Calculated properties

Formula & Space group & System & Theory & Remark & Result \\
\hline
Bi4 cluster on Rh(111) & - & most stable cluster geometry obtained, surface reaction not included & r²SCAN+rVV10 & this method missed its lab check; a larger cell may hold a lower, longer shape; the program warned about an electronic state; the slab's magnetism may be an artefact & energy released per atom when isolated adatoms aggregate into the cluster (positive if exothermic) -0.01 eV; E$_b$ = (E$_{slab}$ + n E$_{atom}$ − E$_{cluster}$/slab)/n 4.32 eV; fragmentation energy into adsorbed clusters of 2 and 2 atoms -0.10 eV \\
reaction SiH$_2$(NH$_2$)-SiH$_3$ + OH⁻ in water that cleaves the Si-Si bond (cluster model of Si-rich nitride) & - & 3 additional explicit water molecules, 1 M etchant, associative mechanism & ωB97M-V/C-PCM//B3LYP-D4 & this method missed its lab check & Gibbs free energy of association of the separated reactants into the reactant complex at 25 °C 31.0 kJ/mol; activation free energy ΔG‡ from the isolated reactants to TS1 at 25 °C (H transfer with formation of the Si-O bond) 39.9 kJ/mol; free-energy difference at 25 °C (first intermediate, an adduct, minus separated reactants) 13.1 kJ/mol; ΔG‡ of TS2 (Si–Si scission, 25 °C) measured from the separated reactants 19.8 kJ/mol; G(INT2) − G(separated reactants) at 25 °C (bond broken, new group on the center) -8.3 kJ/mol; G$_{rel}$ of the 3rd TS (H transfer, T = 25 °C, zero at separated reactants) 0.6 kJ/mol \\
HfF$_4$(100) & - & ligand transfer F* + Zn(C2H5)2 → C2H5* + ZnF(C2H5), which hands C2H5 to a top Hf atom (originally bonded to 6 F), in-plane supercell area: 1.52 nm2 & r²SCAN+rVV10 & - & r(C-Hf) at the TS, bond formed 2.30 Å; r(Zn-F) at the TS, bond formed 2.01 Å; zinc-carbon distance in the transition-state geometry, for the bond that breaks 2.38 Å; fluorine-hafnium distance in the transition-state geometry, for the bond that breaks 2.00 Å; ω$_{imag}$ at the TS, lower bound on its absolute value 25 cm^-1 \\
alpha-quartz GeO2 & P3121 & Y on Ge's site, charge +1, spin 1, about C1 symmetry, nucleus: Ge with 4 O at 1.73 to 1.78 Å, 1.78 Å from the atom with the most spin & r²SCAN on HSE06 geometries & a lower, rearranged state exists; the ground state is unsure; the isotropic part lacks core polarization & isotropic ⁷³Ge hyperfine constant 12.9 MHz; ⁷³Ge axial hyperfine parameter b (defined by A∥ = a + 2b) -0.24 MHz \\
(110) CaTiO$_3$/CaZrO$_3$ perovskite SL & - & 1/1 cation-layer repeat, stress σ = 0, SG P21/c, axes a$_{pc}$ ≤ b$_{pc}$ & PBEsol on r²SCAN+rVV10 geometries & not checked against measurements & average BEC of Ca along a 2.47 e; mean Born charge of calcium in the b direction 2.41 e; average Born effective charge of Ca along the c axis 2.43 e; average BEC of Zr along a 6.14 e; mean Born charge of zirconium in the b direction 6.26 e; average Born effective charge of Zr along the c axis 5.79 e \\
C & Fd$\bar{3}$m & substitutional O on the C site at the Lomer dislocation core, Burgers vector 1/2⟨110⟩, line along ⟨110⟩, glide plane (001), core structure: 5/7 ring, one defect per 10.1 Å of line & HSE06 on r²SCAN geometries & the same calculation in r2SCAN missed its lab check in Si; the crystal between the cell's cores is strongly sheared & defect–dislocation interaction energy, attraction counted as positive, Fermi energy 0.03 eV above the valence band edge 3.10 eV; defect–dislocation interaction energy, attraction counted as positive, Fermi energy 4.49 eV above the valence band edge 5.64 eV \\
hydroxylated cubic bixbyite In$_2$O$_3$(111) with 3.4 bridging OH groups per nm² & - & reaction O-H* + InEt2(hmds) → O-InEt2* + SiMe3(NHSiMe3) (first ligand exchange; hmds = bis(trimethylsilyl)amido), 1.78 nm² simulation cell & r²SCAN+rVV10 & - & Bader charge on the reacting H atom in the transition state 0.55 e; Bader charge on the reacting In atom in the transition state 1.40 e; Bader charge on the reacting N atom in the transition state -2.09 e \\
a-InGaZnO$_4$ with each replaced O exchanged for 2 Br, 3.4 per nm², starting from the bare surface & - & recoil ejection of InBr from the surface, 8.879 eV kick of the InBr group as a whole away from the surface along its normal, attached through 3 In-O and 2 In-Br bonds, In 1.86 Å below the topmost atom, 1.16 nm² cell at 0 K, one trajectory & r²SCAN molecular dynamics & a learned potential made the glass & potential energy change ΔV at 197.04 fs along the trajectory 6.11 eV; potential energy change ΔV at 248.04 fs along the trajectory 5.94 eV; potential energy change ΔV at 305.03 fs along the trajectory 5.72 eV; potential energy change ΔV at 377.03 fs along the trajectory 6.35 eV; potential energy change ΔV at 440.03 fs along the trajectory 6.37 eV \\
zinc-blende GaP & - & $\mathrm{N_{P}}$–$\mathrm{Si_{Ga}}$, charge state -1 & r2SCAN & such values missed their lab check, which had only other elements; one k-point can split like atoms by about 0.3 eV & initial-state P 2p core-level binding-energy shift relative to the perfect crystal, averaged over 2 atoms 4.1 Å from the defect center -0.41 eV; initial-state P 2p core-level binding-energy shift relative to the perfect crystal, averaged over 2 atoms 4.2 Å from the defect center -0.39 eV; initial-state Ga 2p core-level binding-energy shift relative to the perfect crystal, averaged over 2 atoms 4.6 Å from the defect center 0.06 eV; initial-state Ga 2p core-level shift ΔE$_B$ with respect to the perfect crystal for the atom at 4.7 Å from the defect centre -0.52 eV \\
Pca21 ZrO$_2$ with S replacing 6.25% of the anions & - & uniform P → −P switching, polar ↔ spacer layer conversion, unstressed Zr$_{32}$O$_{60}$S$_4$ cell & HSE06 on r²SCAN+rVV10 geometries & - & computed band-gap energy (at the transition state) 3.55 eV \\
clean Ru(10$\bar{1}$0) single-crystal surface & - & ordered monolayer of the carboxylic acid C13H26O2 (R-COOH → RCOO* + ½ H2, R = dodecyl), surface density 3.49 molecules per nm², 2 in each cell & optB88-vdW on rev-vdW-DF2 geometries & not checked against measurements & SAM formation energy per molecule vs the unfunctionalized surface and gas-phase precursor (negative if exothermic) -3.19 eV \\
m-HfO$_2$($\bar{1}$11), bare before treatment, with S on O sites at 3.1 nm⁻² & - & recoil ejection of S from the surface, 7.964 eV S recoil perpendicular to and away from the surface, outermost site, 2 S–Hf surface bonds, cell area 1.31 nm², 0 K, one run & r²SCAN molecular dynamics & - & backward pull on the S atom 95.75 fs into the trajectory 0.35 eV/Å \\
amorphous Ga-Zn oxide (Ga:Zn = 2:1) & - & Ga atom (bonded to 4 O at 1.81 to 1.87 Å) (the 2nd highest in coupling of 4 such), defect-free, quenched sample 6 & HSE06 on r²SCAN geometries & such values missed their lab check; a learned potential made the glass & ⁷¹Ga NMR quadrupolar coupling parameter C_Q -14.0 MHz \\
SiO2 on 4H-SiC(1-100) & - & added C atom (bonded to 4 C at 1.66 to 1.73 Å; 2.0 Å into the 4H-SiC from the interface) at C on Si's site (charge 0; 2.0 Å into the 4H-SiC from the interface) in a stack & HSE06 ΔSCF & atoms' shifts narrowly missed their lab check; one small model of the interface & shift in the carbon 1s core-electron binding energy from its mean inside the pristine 4H-SiC 3.73 eV \\
uncovered (110) face of molybdenum & - & C atom (in C2H6FSi; bonded to 3 H and Si) of reacted SiMe3F (split into C2H6FSi (on Mo) and CH3 (on Mo)), 0.89 nm⁻² coverage & RPBE ΔSCF on r²SCAN+rVV10 geometries & its lab check passed, but had no case like this; other products may be lower & C 1s BE (vs. E$_F$, one-point calibration to experiment) 284.34 eV \\
amorphous In-Ga-Zn oxide (In:Ga:Zn = 3:1:2) & - & nearest metal to an H on metal at an O vacancy holding one H (charge -1; with two electrons trapped on metals) & LAK on r²SCAN geometries & such values missed their lab check; a learned potential made the glass; most sites may ionize in a larger cell; most sites are probably less stable than at charge +1 & arithmetic mean of the unsigned ⁶⁷Zn quadrupole couplings C_Q (eQV_zz/h) at 9 such zinc sites 20.2 MHz; minimum absolute nuclear quadrupole coupling constant C_Q of zinc-67 among 9 sites where that atom is zinc 9.4 MHz; 9-site maximum of the magnitude of C_Q = eQV_zz/h for Zn-67 where the atom in question is Zn 27.8 MHz; SD (1σ) of abs(C_Q) for ⁶⁷Zn over 9 Zn sites 6.1 MHz; absolute ⁷¹Ga C_Q (mean of 4 sites where that metal is Ga) 24.3 MHz; smallest absolute ⁷¹Ga NQCC (C_Q) across 4 sites where that atom is Ga 21.0 MHz \\